Within PBE0, hafnium-site lanthanum neighboring hafnium-site scandium in monoclinic HfO2 (remark: the host may rearrange around La_Hf–Sc_Hf(0)) is found to have a pair binding energy (La_Hf^× + Sc_Hf^× -> (La_Hf-Sc_Hf)^×, positive means attraction) of 1.27 eV.